Simulation summary

r2SCAN+rVV10 run on dicobalt hexacarbonyl tert-butylacetylene adsorbed on bare GaAs(110), coverage 0.74 per nm², intact (remark: this method missed its lab check) finished: energy of adsorption, negative when adsorption is favorable = -0.82 eV
G0W0@ωB97X-D3(BJ)//ωB97X-D3(BJ) run on gaseous RuH2(CO), name: carbonyldihydridoruthenium (remark: not checked against measurements) finished: ionization energy of occupied level 7, counted from the highest, degenerate levels grouped = 33.8 eV
G0W0@ωB97X-D3(BJ)//ωB97X-D3(BJ) run on gaseous GaMe3(PMe3), name: trimethyl(trimethylphosphine)gallium (remark: not checked against measurements) finished: ionization energy of occupied level 2, counted from the highest, degenerate levels grouped = 9.2 eV, ionization energy of occupied level 3, counted from the highest, degenerate levels grouped = 12.7 eV, ionization energy of occupied level 4, counted from the highest, degenerate levels grouped = 12.7 eV, ionization energy of occupied level 5, counted from the highest, degenerate levels grouped = 13.1 eV, ionization energy of occupied level 6, counted from the highest, degenerate levels grouped = 14.4 eV, ionization energy of occupied level 7, counted from the highest, degenerate levels grouped = 14.9 eV
HSE06 on r2SCAN geometries run on BN in the cubic F-43m structure with 3.12% of the B atoms replaced by Ge (2.7×10²¹ cm⁻³), periodic array of neutral dopants, at the undoped r2SCAN lattice, no spin-orbit coupling (remark: not checked against measurements) finished: free electrons per dopant = 1, calculated undoped host band gap = 5.785 eV
RPBE//r2SCAN+rVV10 run on otherwise bare InN(112̄0), reaction NH3(g) + H* → NH2* + H2(g) (exchange with a surface group; the molecule's H atom bonds to the surface group's H atom, and the rest of the molecule stays on the surface) at a surface In atom, 1.40 nm² cell (remark: not checked against measurements) finished: E_ads before reaction (negative = bound) = -1.01 eV, reaction energy with both reactants and products at infinite separation = 0.35 eV, energy of reaction from isolated reactants to adsorbed products, before any product desorbs = 0.41 eV, desorption energy of the gaseous product = -0.06 eV
ωB97M-V//r2SCAN+rVV10 run on F-terminated bixbyite In₂O₃(111) (3.4 F nm⁻²), ligand transfer F* + Al(CH3)3 → CH3* + AlF(CH3)2, which hands CH3 to a top In atom (originally bonded to 3 O and 3 F; already with 2 CH3 in place of as many F; already 2.7 Å from its original site), 1.78 nm² cell (remark: not checked against measurements; other bonds change too) finished: energy of the separated products relative to the separated reactants = -0.68 eV, energy of reaction from the isolated reactants to the adsorbed products, without desorption = -3.47 eV, product desorption energy = 2.79 eV
r2SCAN run on interface-adjacent O vacancy for o-Hf₀.₅Zr₀.₅O₂(100) on a-Al₂O₃, 2.8 Å into the orthorhombic Hf0.5Zr0.5O2 from interface 2, at a site bonded to 2 Hf + 2 Zr (remark: one site in one model; the same calculation in HSE06 missed its lab check) finished: position of the +2/+1 level above the valence-band top of orthorhombic Hf₀.₅Zr₀.₅O₂ = 3.01 eV, position of the +1/0 level above the valence-band top of orthorhombic Hf₀.₅Zr₀.₅O₂ = 3.17 eV, position of the 0/-1 level above the valence-band top of orthorhombic Hf₀.₅Zr₀.₅O₂ = 4.31 eV
HSE06 on r2SCAN+rVV10 geometries run on (Si, Sn) co-doped monoclinic HfO₂ (P21/c) with 6.25% Si and 6.25% Sn on the cation sites, stress-free, one quasi-random Hf28Si2Sn2O64 cell (remark: not checked against measurements) finished: calculated Eg (counting any defect levels) = 5.52 eV
r2SCAN run on amorphous multicomponent oxide with In, Ga and Zn cations in a mole ratio of 1:2:1, O atom (bonded to 1 In, 1 Ga and 1 Zn; 3.01 Å from the defect) at interstitial H (charge +1; as a hydroxyl; nearest metals Ga at 2.4 Å, Ga at 2.5 Å, Zn at 2.9 Å, In at 3.1 Å and Ga at 3.2 Å) (remark: not checked against measurements; a learned potential made the glass; without the cell's charged background, about 0.2 eV higher per unit of positive charge; with the core hole its sign may differ) finished: initial-state chemical shift of the O 1s binding energy from its mean in the defect-free film = -0.49 eV, O 1s binding energy shift in the initial-state approximation, relative to the same atom without the defect = 0.06 eV
r2SCAN molecular dynamics run on pristine (100) facet of TiN, one impact of a neutral 5 eV F atom, incident along the normal, aimed at a point 0.1 Å from the highest Ti atom, on a line that passes 0.10 Å from Ti 0.2 Å below the top and 0.10 Å from N 2.2 Å below the top, slab at 0 K, at the moment of the greatest force on the projectile (remark: one trajectory, not a mean) finished: F_projectile = 50.7 eV/Å, projectile–Ti nearest-neighbor distance = 1.28 angstrom, height of the topmost host atom minus that of the projectile = -1.18 angstrom
r2SCAN+rVV10 run on ZrO₂:Mg (Pca2₁, 6.25% cation-site substitution, 3.12% of O sites vacant for charge balance), clamped to the polar phase's (111) plane at +2% biaxial strain, in its own lowest orientation, one quasi-random Zr30Mg2O62 cell (remark: the best-oriented polar phase is strongly distorted) finished: effective coordination number (ECN) of Mg = 5.1, mean bond length around Mg = 2.072 angstrom, effective coordination number (ECN) of Zr = 6.4, mean bond length around Zr = 2.142 angstrom, effective coordination number (ECN) of O = 3.3, mean bond length around O = 2.140 angstrom
r2SCAN+rVV10 run on Au_4 adsorbed on pristine CoSi₂(111) with an outermost Si-Co-Si trilayer, lowest flat-lying form finished: shortest Au-Au distance in the cluster = 2.74 angstrom, nearest-neighbor distance to a surface Si atom = 2.45 angstrom, Bader charge transfer from the cluster to the support (positive when the cluster loses electrons) = -1.56 e, ms of the cluster (Hirshfeld, net) = 0.0 Bohr magnetons, adhesion energy relative to the free cluster frozen in its supported geometry (positive = bound) = 10.00 eV
r2SCAN-D4/SMD//B3LYP-D4 run on the aqueous cleavage of the Al-N bond of Al(OH)F(H2O)-NHAl(OH)2(H2O) (a cluster model of AlN) by acid hydrolysis with H3O⁺, 3 further explicit waters, etchant at 1 mol/L, hydrolysis (remark: this method missed its lab check; includes the metal's uptake of water; the metal may hold too few waters; forms with a further bridge, which can be much lower, were left out) finished: ΔG of the reactant complex vs. separated reactants (25 °C) = -42.9 kJ mol⁻¹, Gibbs energy of the transition state relative to the separated reactants (Al-N breaking and H transfer, 25 °C) = 23.3 kJ mol⁻¹, ΔGPC relative to isolated reactants (T = 25 °C) = -101.7 kJ mol⁻¹
harmonic transition-state theory on rev-vdW-DF2 run on elementary step acac* → CH₃CCHC(CH₃)O* + O* on Ni₂Al₃(101̄1) (Al-terminated), acac: acetylacetonate (remark: this method missed its lab check on barriers) finished: lg(k_fwd/s⁻¹) at 200 °C = 10.3, lg(k_fwd/s⁻¹) at 300 °C = 10.7, lg(k_fwd/s⁻¹) at 400 °C = 11.0, lg(k_rev/s⁻¹) at 300 °C, site-normalised, unit coverages = -0.7
PBEsol ΔSCF on r2SCAN geometries run on monoclinic HfO₂, defect pair of a H interstitial defect and a S-on-O substitution, charge +3, on the O site with 3 Hf at 2.04 to 2.14 Å, atom: Hf with 6 O at 2.02 to 2.30 Å and 1 S at 2.50 Å, 2.3 Å from the defect (remark: such values missed their lab check, which had only other elements; the frozen core may make Hf's shifts 10 to 20% too large) finished: Hf 4f core-level shift (CLS) referenced to the ideal bulk crystal = 0.59 eV
PBEsol on HSE06 geometries run on wurtzite GaN [P6₃mc], defect pair of a N self-interstitial and a Mn-on-Ga substitution, charge 0, spin 5/2, about C1 symmetry, nucleus: Ga with 4 N at 1.91 to 1.96 Å, 3.38 Å from the atom with the most spin (remark: a state with opposed spins is lower; not HSE06's ground state) finished: ⁶⁹Ga quadrupole coupling constant = 32.2 MHz, local spin population from Voronoi analysis = 0.042 electrons
HSE06 ΔSCF on r2SCAN geometries run on non-crystalline Ga-Zn oxide of metal composition Ga:Zn = 1:2, nearest metal to an H on metal at interstitial H (charge -1) (remark: not checked against measurements; a learned potential made the glass; without the cell's charged background, about 0.2 eV higher per unit of positive charge; some sites include a lasting rearrangement of the glass; most sites probably have a lower form) finished: chemical shift of the Zn 2p binding energy with respect to its average in the defect-free film, averaged over the 19 Zn atoms bound to 3 O and 1 H = -0.01 eV, chemical shift of the Zn 2p binding energy with respect to its average in the defect-free film, averaged over the 3 Zn atoms bound to 4 O and 1 H = -0.23 eV
PBEsol on HSE06 geometries run on wurtzite AlN, defect pair of an Al vacancy defect and a B-on-Al substitution, charge -1, spin 1, about C1 symmetry, nucleus: Al with 4 N at 1.87 to 1.95 Å, 1.95 Å from the atom with the most spin (remark: the sign means little, as η is near 1) finished: ²⁷Al quadrupolar coupling constant = 5.21 MHz
r2SCAN run on non-crystalline In-Zn oxide of metal composition In:Zn = 1:3, O atom (bonded to 1 In and 3 Zn; 3.28 Å from the defect) at an O vacancy (charge +2; the missing O was bonded to 1 In and 3 Zn; nearest metals Zn at 2.2 Å, Zn at 2.2 Å, In at 2.6 Å, Zn at 2.6 Å and Zn at 3.5 Å) (remark: such values missed their lab check; a learned potential made the glass) finished: oxygen-17 quadrupolar coupling C_Q = 2.61 MHz, ηQ = 0.64
RPBE on r2SCAN geometries run on OsAl [Pm3̄m], Ag-on-Os substitution, rich limits set by the pure elements or spontaneous vacancies, ignoring other compounds (remark: not checked against measurements) finished: Ag impurity formation energy in the Os-rich limit, referenced to bulk Ag = 0.56 eV, Ag impurity formation energy in the Al-rich limit, referenced to bulk Ag = -0.17 eV
rev-vdW-DF2 run on Si3H8 adsorbed on Si-terminated Mo3Si(110) precovered with 17.0 O per nm², 1.35 nm² cell (remark: the surface itself rearranges; the layer rearranges into a lower form than its reference; an adsorbed state may be short-lived; it may split as it lands; the layer has a lower arrangement that the search missed; the search may have missed a lower arrangement of the layer; may include a further rebuilding of the surface) finished: shortest H-Si distance (adsorbate H, surface Si) = 1.87 angstrom, longest Si-H bond length in the adsorbate = 1.53 angstrom, maximum Si–Si bond distance in the adsorbate = 2.36 angstrom
LAK on r2SCAN geometries run on low-density amorphous InGaZnO₄ (5.53 g/cm³), Ga atom (bonded to 4 O; 3.01 Å from the defect) at an O vacancy with one H 2.5 Å away (charge -1; as H on metal; the missing O was bonded to 4 In; the metals nearest to the vacant site are In at 1.9 Å, In at 2.0 Å, In at 2.5 Å, In at 2.7 Å and Ga at 3.6 Å) (remark: such values missed their lab check; a learned potential made the glass; metals trap two of the electrons, and in HSE06 such forms are almost never as stable as charge +1; includes a lasting rearrangement of the glass) finished: ⁷¹Ga quadrupole coupling constant (C_Q) = 11.6 MHz
RPBE//r2SCAN+rVV10 run on H/Ge(001)-(2×1), H-covered everywhere but the reaction site, reaction B2H6(g) → BH3* + BH3(g) (dissociative adsorption; one BH3 stays on the Ge atom) at the two atoms of one dimer (bare Ge and bare Sn), 2.56 nm² cell (remark: not checked against measurements) finished: E_ads before reaction (negative = bound) = 0.23 eV, reaction energy with both reactants and products at infinite separation = 1.26 eV, reaction energy from separated reactants to separated products, best site found = 1.15 eV
HSE06 ΔSCF on r2SCAN+rVV10 geometries run on pristine (001) facet of m-ZrO₂, surface O atom (bonded to H and 2 Zr; donating an H bond to O; 0.1 Å above the adsorbate-free surface's top heavy atom) beside reacted acetylacetone (enol) (split into C5H7O2 (on Zr) and H (on O)), coverage 0.93 per nm² (remark: its lab check passed, but had no case like this; the surface is metastable, as it has a lower form; other products may be lower) finished: O 1s core-level binding energy (CLBE, from the surface's pre-adsorption vacuum level, aligned to one measured peak) = 537.04 eV, EB(O 1s) − EB(substrate O 1s) = 1.36 eV
optB88-vdW//rev-vdW-DF2 run on formation of OOH* and H* from H₂O₂* on the Ir(111) slab with EtCp preadsorbed at a surface density of 1.9 nm⁻², 1.61 nm² cell (remark: not checked against measurements; an adsorbed state may be short-lived) finished: reaction energy with each species adsorbed separately = -0.09 eV
optB88-vdW//rev-vdW-DF2 run on HCO adsorbed on Ru(0001) precovered with 1.3 dmbd per nm², 1.59 nm² cell, dmbd: 2,3-dimethylbutadiene (remark: the same calculation in rev-vdW-DF2 missed its lab check on clean surfaces; an adsorbed state may be short-lived) finished: formation energy referenced to gas-phase CH₄, H₂O and H₂ = 1.12 eV
HSE06 on r2SCAN geometries run on non-crystalline In-Zn oxide of metal composition In:Zn = 1:5, In atom (bonded to 6 O; 3.77 Å from the defect) at interstitial H (charge -1; as H on metal; nearest metals Zn at 1.7 Å, Zn at 1.7 Å, Zn at 1.7 Å, Zn at 3.3 Å and Zn at 3.4 Å) (remark: such values missed their lab check, which had only other elements; a learned potential made the glass; usually not the lowest form at this charge) finished: QCC C_Q for In-115 = 187 MHz
HSE06 on r2SCAN geometries run on non-crystalline In-Zn oxide of metal composition In:Zn = 2:1, O atom (bonded to 3 In and 1 Zn; 3.96 Å from the defect) at an O vacancy (charge +2; the missing O was bonded to 3 In and 1 Zn; nearest metals In at 2.3 Å, In at 2.5 Å, In at 2.6 Å, In at 2.8 Å and Zn at 2.9 Å) (remark: such values missed their lab check; a learned potential made the glass; includes a lasting rearrangement of the glass) finished: oxygen-17 quadrupolar coupling C_Q = 3.37 MHz
harmonic transition-state theory on RPBE//rev-vdW-DF2 run on decomposition of surface-bound Mo(CO)₆ to surface-bound Mo(CO)₅ and CO on silicon-terminated Mo₅Si₃(110) (remark: a ligand is bound by another atom than usual) finished: lg(k_rev/s⁻¹) at 300 °C, site-normalised, unit coverages = -10.3
harmonic transition-state theory on optB88-vdW//rev-vdW-DF2 run on the reaction C2* → 2 C* on Si-terminated HfSi(210) (axes b < c < a) (remark: the same calculation in rev-vdW-DF2 missed its lab check on barriers; the surface itself rearranges; the saddle has no imaginary mode on a rigid slab) finished: lg(k_rev/s⁻¹) at 300 °C, site-normalised, unit coverages = 6.1
rev-vdW-DF2 run on Al(CH3CH(CH2)CH3)3 adsorbed on Al-terminated θ-CuAl2(001) precovered with 1.6 Me-amd per nm², 1.83 nm² cell, Me-amd: N,N'-dimethylacetamidinate finished: minimum Al-Al bond length between adsorbate and surface = 2.63 angstrom, shortest C-Al distance (adsorbate C, surface Al) = 2.16 angstrom, longest Al-C bond length in the adsorbate = 2.40 angstrom, maximum C–C bond distance in the adsorbate = 1.55 angstrom
r2SCAN run on regular Si atom (as a self-trapping site) near the interface of HfO2/SiO2 on Si(110), 2.4 Å into the amorphous SiO2 from interface 1, the upper (110) face of Si against SiO2, at a site bonded to 4 O, Fermi level at the VBM of Si (remark: one site in one model; not checked against measurements) finished: relative formation energy at q = 0, referenced to the neutral site as built = 0.00 eV